DFT results

The initial uptake of Si(NCO)4 with no inhibitor on clean Cu(111) vs. a-Si₃N₄, σ(NH₂) = 4.3 nm⁻², σ(NH) = 4.3 nm⁻² (precursor pressure of 10 Pa) was studied in transition-state theory on r²SCAN+rVV10 (no better than guessing on published processes) (remark: this method missed its lab check on sticking probabilities; first steps on ideal surfaces, not a film's selectivity; one patch of a glass that a learned potential made; the limits are for a further step that takes 1 s or no time; the slab has a lower form; this approach missed its lab check on selectivity; uptake on Cu(111) may be too high), where its lower limit of log10 r_uptake(Cu(111)) − log10 r_uptake(Si₃N₄) at 350 °C equals -6.0 and its upper bound of log_10(r_Cu(111)/r_Si₃N₄), r = uptake rate, at 350 °C equals -4.2.